Ca2ScO3(103) in Immm, orthorhombic / r2SCAN meta-GGA / surface energy per unit area 0.75 J/m2
MgCdS2(201) in P41212, tetragonal / r2SCAN+rVV10 / surface energy per unit area 0.56 J/m2
Lu2Sc3O7(201) in Cm, monoclinic / r2SCAN meta-GGA / surface energy per unit area 1.48 J/m2
Ga4Sb3As(102) in I-42m, tetragonal / r2SCAN+rVV10 / surface energy per unit area 0.71 J/m2
HfRu2In2(001) in I4/mmm, tetragonal / r2SCAN meta-GGA / surface energy per unit area 0.68 J/m2
CaScHf2N4(01-15) in R-3m, rhombohedral / r2SCAN meta-GGA / surface energy per unit area 1.72 J/m2
RhAl in Pnma, (102) surface / r2SCAN meta-GGA / surface energy per unit area 1.85 J/m2
Li13Zn11N12(212) in P1, triclinic / r2SCAN meta-GGA / surface energy per unit area 0.92 J/m2